Formula; System; Theory; Remark; Result
near-interfacial V_N in an amorphous Al2O3/Si3N4 bilayer, both layers amorphous; 0.3 Å into the amorphous Si3N4 from interface 1, total charge +1, reaction: among the atoms of the N vacancy + H2, a step that breaks Si-Si, Al-O, Al-O and H-H and forms Si-H, Si-H, Al-O and Al-H; HISS + transition-state theory with a kT/h prefactor; "one path at one site in one model; a more direct path may be much lower; not checked against measurements"; "lg(kf/s⁻¹), ZPE-corrected, at 125 °C 4.0; lg(kf/s⁻¹), ZPE-corrected, at 400 °C 7.9; log10 of the ZPE-corrected reverse rate constant in s⁻¹ at 125 °C -4.0; log10 of the ZPE-corrected reverse rate constant in s⁻¹ at 400 °C 3.2"
polar Pca2₁ ZrO2 with cation-site fractions of 3.12% Sr and 3.12% Mo; stress-free, one SQS (Zr30SrMoO64), homogeneous switching, polar layers become spacers and spacers become polar; r²SCAN+rVV10; -; "average relative displacement of anions and cations on polarization reversal 0.563 Å; effective anion charge averaged over the switching path -1.97 e"